Within DFT-r2SCAN, ZrNbMo2N4 (P2/m) is found to have a density of states within about 0.2 eV of the Fermi energy of 0.311 states/eV per atom.